DFT results

RPBE gives Cu-doped Σ7 (213̄0)[0001] symmetric tilt grain boundary of hcp Ru (1 solute atom per 0.61 nm²) (remark: the same calculation in r2SCAN missed its lab check) an E_seg,min (from a bulk Ru substitutional site, negative if bound) of -0.62 eV.